Computed values

α-cristobalite SiO2(101) with 4.9 single silanols per nm², gain peak (mostly the antisymmetric deformation of CH3 bonded to C) in the infrared difference spectrum (after less before, reacting groups only, field normal to the surface, 20 cm-1 line width) of the step O-H* + Hf(OiPr)4 → O-Hf(OiPr)3* + iPrOH, 1.6 nm² cell; r²SCAN+rVV10 (remark: not checked against measurements; the product may have lower forms); IR intensity gain per cell, expressed as a single line of equal peak height: 11 km/mol
Si(111) surface with all other sites capped by H, gain peak (mostly the Si-H stretch of SiH bonded to three Si) in the infrared difference spectrum (after less before, reacting groups only, field normal to the surface, 20 cm-1 line width) of the step SiH2Cl2(g) → SiH2Cl* + Cl* (at two neighbouring top atoms (bare Si and bare Si)), 1.2 nm² supercell; r²SCAN+rVV10 (remark: not checked against measurements; the product may have lower forms); IR intensity gain per cell, expressed as a single line of equal peak height: 5.9 km/mol
clean Ru(0001), gain peak (mostly the umbrella of CH3 bonded to three Ru) in the infrared difference spectrum (after less before, reacting groups only, field normal to the surface, 20 cm-1 line width) of the step AlMe2(OiPr) → AlMe(OiPr)* + Me*, 1.0 nm² supercell; r²SCAN+rVV10 (remark: not checked against measurements; the product may have lower forms); IR intensity gain per cell, expressed as a single line of equal peak height: 14 km/mol
bare W(110), gain peak (mostly the bend of NH bonded to C and two W; the lower in wavenumber of 2 such) in the infrared difference spectrum (after less before, reacting groups only, field normal to the surface, 20 cm-1 line width) of the step aniline → NHPh* + H* (aniline dissociates at a bond to H), 1.1 nm² cell; r²SCAN+rVV10 (remark: not checked against measurements; the product may have lower forms); IR intensity gain per cell, expressed as a single line of equal peak height: 1.8 km/mol
hydroxylated α-Al2O3(0001) surface with 15.3 bridging OH groups per nm², gain peak (mostly the O-H stretch of hydrogen-bonded OH bonded to two Al; the lower in wavenumber of 2 such) in the infrared difference spectrum (after less before, reacting groups only, field normal to the surface, 20 cm-1 line width) of the step O-SiMe3* + AlMe3 → O-AlMe2* + SiMe4 (earlier: SiMe3(NMe2) binds at O-H and loses NMe2 as HNMe2), 1.4 nm² supercell; r²SCAN+rVV10 (remark: not checked against measurements; the product may have lower forms); IR intensity gain per cell, expressed as a single line of equal peak height: 230 km/mol
H-saturated Si0.5Ge0.5(100)-(2×1) with one H per dimerized surface atom, gain peak (mostly the antisymmetric C-H stretch of CH3 bonded to C) in the infrared difference spectrum (after less before, reacting groups only, field normal to the surface, 20 cm-1 line width) of the step Si-H* + Hf(NEtMe)4 → Si-Hf(NEtMe)3* + HNEtMe, 1.2 nm² supercell; r²SCAN+rVV10 (remark: not checked against measurements; one random arrangement of the alloy; the product may have lower forms); IR intensity gain per cell, expressed as a single line of equal peak height: 30 km/mol
amorphous InGaZnO4 with 6.9 OH per nm², gain peak (mostly the umbrella of CH3 bonded to Si) in the infrared difference spectrum (after less before, reacting groups only, field normal to the surface, 20 cm-1 line width) of the step O-H* + O-SiMe2(NMe2)* → (O)2SiMe2* + HNMe2 (earlier: SiMe2(NMe2)2 binds at O-H and loses NMe2 as HNMe2), 1.2 nm² cell; r²SCAN+rVV10 (remark: not checked against measurements; one small patch, and a learned potential made the glass; the product may have lower forms); IR intensity gain per cell, expressed as a single line of equal peak height: 5.4 km/mol
hydroxylated MgO(111), with 13.1 bridging OH per nm², gain peak (mostly the C-H stretch of CH3 bonded to N; the highest in wavenumber of 3 such) in the infrared difference spectrum (after less before, reacting groups only, field normal to the surface, 20 cm-1 line width) of the step O-H* + Hf(NMe2)4 → O-Hf(NMe2)3* + HNMe2, 0.9 nm² supercell; r²SCAN+rVV10 (remark: not checked against measurements; the product may have lower forms); IR intensity gain per cell, expressed as a single line of equal peak height: 9.4 km/mol
β-Si3N4(0001) with 6.0 NH2/nm² and 6.0 NH/nm², gain peak (mostly the N-H stretch of hydrogen-bonded NH bonded to Mo and Si) in the infrared difference spectrum (after less before, reacting groups only, field normal to the surface, 20 cm-1 line width) of the step N-H* + Mo(NtBu)2(NMe2)2 → N-Mo(NtBu)2(NMe2)* + HNMe2, 1.5 nm² supercell; r²SCAN+rVV10 (remark: not checked against measurements; the product may have lower forms); IR intensity gain per cell, expressed as a single line of equal peak height: 63 km/mol
hydroxylated m-HfO2(001) surface at a bridging OH coverage of 7.6 nm⁻², gain peak (mostly the O-H stretch of hydrogen-bonded OH bonded to two Hf; the lower in wavenumber of 2 such) in the infrared difference spectrum (after less before, reacting groups only, field normal to the surface, 20 cm-1 line width) of the step O-H* + (O)2HfCl2* → (O)3HfCl* + HCl (earlier: HfCl4 binds at O-H and loses Cl as HCl, then the grafted group loses Cl as HCl to another O-H; one surface proton had also moved), 1.1 nm² supercell; r²SCAN+rVV10 (remark: not checked against measurements; the product may have lower forms); IR intensity gain per cell, expressed as a single line of equal peak height: 3.0 km/mol
clean Mo(110), gain peak (mostly the Si-H stretch of SiH bonded to three Mo) in the infrared difference spectrum (after less before, reacting groups only, field normal to the surface, 20 cm-1 line width) of the step SiH4 → SiH3* + H*, 1.1 nm² supercell; r²SCAN+rVV10 (remark: not checked against measurements; the product may have lower forms); IR intensity gain per cell, expressed as a single line of equal peak height: 35 km/mol
2×1 reconstruction of clean Si0.25Ge0.75(001), gain peak (mostly the antisymmetric P-H stretch of PH2 bonded to Si) in the infrared difference spectrum (after less before, reacting groups only, field normal to the surface, 20 cm-1 line width) of the step PH3(g) → PH2* + H* (at the two atoms of one dimer (bare Si and bare Si)), 2.5 nm² supercell; r²SCAN+rVV10 (remark: not checked against measurements; the product may have lower forms); IR intensity gain per cell, expressed as a single line of equal peak height: 2.9 km/mol